Calculated properties

Compound, Space group, Method, Remark, net spin moment [Bohr magnetons per atom]
K3Tb(PO4)2, #11, r2SCAN meta-GGA, 4f moments left out, 0.00
TaMo7, #229, r2SCAN meta-GGA, -, 0.00
HfSiS, #129, r2SCAN+rVV10, -, 0.00
LiSc5In3, #193, r2SCAN meta-GGA, the magnetic order is undecided, 0.00
ScInS3, #161, r2SCAN meta-GGA, -, 0.00
NiRu3Al4, Im-3m, r2SCAN meta-GGA, -, 0.00
Na2MgGeTe4, #121, r2SCAN+rVV10, -, 0.00
BaY2PdO5, P4/mbm, r2SCAN meta-GGA, -, 0.00
ordered ScIn0.5Al0.5, #123, r2SCAN meta-GGA, -, 0.00
lukkulaisvaaraite (Ag2Pd14Te9), -, DFT (PBEsol), -, 0.00
CaGeN2, I-42d, HSE06+D3, -, 0.00
BiMg2InN4, #31, HSE06 hybrid DFT, -, 0.00
Zr3Al2N, #213, r2SCAN meta-GGA, the magnetic order is undecided, 0.09
DyMnFe, #74, r2SCAN meta-GGA, 4f moments left out, 0.00
Ba2LaRuO6, #12, r2SCAN meta-GGA, -, 0.00
P4Se3, #62, r2SCAN+D4, -, 0.00
LaMg4Ag2, #139, r2SCAN meta-GGA, -, 0.00
KAuSe2, #127, r2SCAN+rVV10, -, 0.00
InGaSeS2, #36, HSE06 hybrid DFT, -, 0.00
MgZrO3, #161, r2SCAN+rVV10, -, 0.00
Ba3Ca2Si2N6, #15, r2SCAN meta-GGA, -, 0.00
Ba2CaO3, #164, r2SCAN meta-GGA, -, 0.00
Ga4GeSb2S, #121, r2SCAN+rVV10, -, 0.00
rock-salt CaS, #225, HSE06 hybrid DFT, -, 0.00